Task: estimate the HSE06 result for O_i point defect near the interface of a-Al2O3 on a-SiO2 (0.3 Å into the amorphous SiO2 from interface 2, bonded to 1 Al + 1 O + 1 Si at charge 0, bonded to 3 Al at charge -2) (remark: one site in one model; its depth differs with its charge).
Answer: net spin magnetic moment in charge state -2 0.00 Bohr magnetons, O–Al bond length, the shortest bond of the O atom, in charge state -2 1.766 Å and q_IAO(O), charge state -2 -0.91 e

Task: estimate the HSE06-D3(BJ) on r²SCAN+rVV10 geometries result for a single S atom on suspended monolayer h-BN with a tetravacancy formed by removing one N and its three nearest neighbours, its 6 edge atoms substituted by O (saddle-point configuration for penetration) (remark: a lower path may be missing).
Answer: M_tot (spin) 2 Bohr magnetons and computed gap between the highest occupied and lowest unoccupied states at Γ for a sheet supercell of 68 atoms 3.22 eV

Q: What does HSE06 give for N vacancy close to the Al0.25Ga0.75N(0001)/Al2O3 interface (d = 6.1 Å from interface 2 into Al0.25Ga0.75N, (000-1) N-face of Al0.25Ga0.75N abutting Al2O3, NN: 4 Ga) (remark: one site in one model)?
A: The net spin magnetic moment in charge state 0 is 1 Bohr magnetons, the shortest Ga-Ga distance across the vacancy in charge state 0 is 2.90 Å and the largest atomic Hirshfeld spin population, on Ga, charge state 0 is 0.16 Bohr magnetons.

Task: estimate the HSE06 result for an O vacancy with added H near the interface of SiO2 on the polar faces of 4H-SiC (model 3) (0.8 Å into a-SiO2 from interface 1, SiO2/4H-SiC(0001) (Si face)) (remark: one site in one model; its depth differs with its charge).
Answer: net spin magnetic moment in charge state -1 0.00 Bohr magnetons, H–Si bond length, the shortest bond of the H atom, in charge state -1 1.469 Å and q_IAO(H), charge state -1 -0.20 e